[HSE06 hybrid DFT] alpha-alumina [R-3c], As dopant on an Al site, charge +1, spin 1/2, about C3 symmetry, nucleus: Al with 6 O at 1.83 to 2.02 Å, 2.73 Å from the atom with the most spin (remark: this charge is never the stable one): ²⁷Al quadrupolar coupling constant = 4.71 MHz, η_EFG = 0.00, Voronoi spin population of the atom = -0.001 electrons, PAW-sphere p spin population of the atom = -0.001 electrons
[r2SCAN on HSE06 geometries] wurtzite aluminum nitride [P63mc], Cl dopant on a N site, charge +1, spin 1/2, about Cs symmetry, nucleus: Al with 3 N at 1.85 to 1.87 Å, 1 Cl at 2.46 Å and 2 Al at 2.59 to 2.60 Å, with the most spin: ²⁷Al quadrupolar coupling constant = 10.4 MHz, Voronoi spin population of the atom = 0.308 electrons